Relaxed structures from a DFT study of a neutral As atom on P's site in clean GaP(001)-2×4 with mixed dimers

They can include metastable forms and reference structures, such as a clean host or a free molecule. Learned potentials proposed many of the starting structures, and made any amorphous part.

A slab (AsGa82H24P81), relaxed in r2SCAN+rVV10 with the first 56 atoms held:
188
Lattice="15.3776 0 0 0 15.3776 0 0 0 27.5" pbc="T T F"
H 0.835 0 6
H 3.01 0 6
H 6.854 0 6
H 8.524 0 6
H 10.698 0 6
H 14.543 0 6
H 3.01 3.844 6
H 4.679 3.844 6
H 6.854 3.844 6
H 10.698 3.844 6
H 12.368 3.844 6
H 14.543 3.844 6
H 0.835 7.689 6
H 3.01 7.689 6
H 6.854 7.689 6
H 8.524 7.689 6
H 10.698 7.689 6
H 14.543 7.689 6
H 3.01 11.533 6
H 4.679 11.533 6
H 6.854 11.533 6
H 10.698 11.533 6
H 12.368 11.533 6
H 14.543 11.533 6
P 1.922 0 6.929
P 5.767 0 6.929
P 9.611 0 6.929
P 13.455 0 6.929
P 1.922 3.844 6.929
P 5.767 3.844 6.929
P 9.611 3.844 6.929
P 13.455 3.844 6.929
P 1.922 7.689 6.929
P 5.767 7.689 6.929
P 9.611 7.689 6.929
P 13.455 7.689 6.929
P 1.922 11.533 6.929
P 5.767 11.533 6.929
P 9.611 11.533 6.929
P 13.455 11.533 6.929
Ga 1.922 1.922 8.288
Ga 5.767 1.922 8.288
Ga 9.611 1.922 8.288
Ga 13.455 1.922 8.288
Ga 1.922 5.767 8.288
Ga 5.767 5.767 8.288
Ga 9.611 5.767 8.288
Ga 13.455 5.767 8.288
Ga 1.922 9.611 8.288
Ga 5.767 9.611 8.288
Ga 9.611 9.611 8.288
Ga 13.455 9.611 8.288
Ga 1.922 13.455 8.288
Ga 5.767 13.455 8.288
Ga 9.611 13.455 8.288
Ga 13.455 13.455 8.288
P 0.013 1.936 9.64
P 3.855 1.883 9.646
P 7.707 1.95 9.642
P 7.707 5.739 9.641
P 0.013 5.75 9.638
P 3.856 5.806 9.647
P 0.018 9.633 9.647
P 7.706 9.638 9.641
P 0.018 13.431 9.645
P 7.706 13.429 9.641
P 11.562 1.892 9.653
P 11.561 5.798 9.654
P 3.85 9.58 9.652
P 11.563 9.58 9.653
P 3.852 13.487 9.653
P 11.562 13.488 9.654
Ga 7.728 0 10.978
Ga 0.035 3.844 10.989
Ga 3.9 3.844 10.955
Ga 7.778 3.845 11.022
Ga 11.593 3.844 10.989
Ga 0.038 7.688 10.997
Ga 7.728 7.688 10.978
Ga 0.081 11.533 11.019
Ga 3.855 11.533 10.986
Ga 7.771 11.534 11.02
Ga 11.602 11.533 10.987
Ga 0.038 15.372 10.997
Ga 3.897 -0.001 11.055
Ga 11.643 0.002 11.051
Ga 3.897 7.692 11.056
Ga 11.643 7.69 11.051
P 9.67 0.004 12.335
P 5.815 3.843 12.317
P 9.67 7.693 12.335
P 5.801 11.532 12.315
P 5.828 0.002 12.371
As 1.957 3.846 12.414
P 9.696 3.844 12.355
P 13.526 3.846 12.371
P 1.94 7.7 12.402
P 5.827 7.693 12.371
P 13.555 7.686 12.434
P 1.957 11.535 12.402
P 9.697 11.533 12.351
P 13.542 11.535 12.369
P 1.94 15.357 12.402
P 13.555 15.373 12.434
Ga 5.821 1.94 13.698
Ga 9.671 1.923 13.7
Ga 5.807 5.751 13.688
Ga 9.685 5.769 13.69
Ga 5.822 9.633 13.698
Ga 9.671 9.614 13.698
Ga 5.808 13.437 13.689
Ga 9.686 13.456 13.688
Ga 1.923 1.875 13.809
Ga 13.567 1.944 13.767
Ga 13.564 5.743 13.781
Ga 1.925 5.81 13.824
Ga 1.926 9.626 13.77
Ga 13.567 9.636 13.767
Ga 1.929 13.437 13.784
Ga 13.566 13.428 13.782
P 11.609 1.94 15.046
P 7.746 1.955 15.04
P 7.746 5.748 14.999
P 3.885 9.632 15.047
P 7.747 9.646 15.038
P 11.609 9.631 15.044
P 7.747 13.435 14.998
P 3.893 1.932 15.059
P 3.894 5.75 15.076
P 11.608 5.742 15.063
P 3.887 13.427 15.064
P 11.608 13.429 15.062
P 0.057 9.627 15.245
P 0.047 1.927 15.26
P 0.047 5.765 15.278
P 0.058 13.442 15.264
Ga 7.746 7.68 16.314
Ga 7.746 15.365 16.315
Ga 11.622 0.005 16.354
Ga 11.546 3.828 16.448
Ga 7.749 3.876 16.414
Ga 3.89 7.703 16.362
Ga 11.621 7.697 16.353
Ga 11.545 11.518 16.448
Ga 7.749 11.565 16.414
Ga 3.891 15.376 16.362
Ga 3.939 3.829 16.453
Ga 3.942 11.517 16.453
Ga 0.049 0.004 16.656
Ga 0.062 3.837 16.691
Ga 0.049 7.708 16.656
Ga 0.06 11.526 16.688
P 9.673 7.648 17.624
P 5.83 7.652 17.637
P 5.831 15.328 17.638
P 9.674 15.333 17.623
P 5.881 3.875 17.812
P 9.612 3.875 17.814
P 5.882 11.564 17.814
P 9.612 11.563 17.814
P 2.084 0.035 17.977
P 13.409 0.033 17.989
P 2.098 3.815 18.032
P 13.393 3.815 18.023
P 2.083 7.732 17.978
P 13.408 7.732 17.988
P 2.098 11.503 18.03
P 13.392 11.503 18.023
Ga 3.132 5.795 18.849
Ga 12.36 5.79 18.85
Ga 3.132 13.479 18.853
Ga 12.356 13.475 18.854
Ga 5.948 1.844 19.04
Ga 9.548 1.841 19.037
Ga 3.279 1.901 18.987
Ga 12.214 1.904 18.987
Ga 5.954 9.537 19.045
Ga 9.551 9.531 19.04
Ga 3.282 9.594 18.993
Ga 12.212 9.597 18.989
Ga 5.635 5.824 19.222
Ga 9.857 5.826 19.218
Ga 5.634 13.507 19.23
Ga 9.855 13.514 19.219
Ga 7.747 6.791 20.151
Ga 7.745 14.477 20.153
P 7.749 1.436 20.545
P 7.753 9.127 20.55
